First-principles data

Task: estimate the PBEsol result for PtNi3Ga4 (Cmmm).
Answer: formation energy -0.43 eV/atom

Q: What does PBE give for hexagonal molybdenum monophosphide?
A: The frequency of the lowest Γ-point optical mode (negative values denote imaginary frequencies) is 392.0 cm^-1.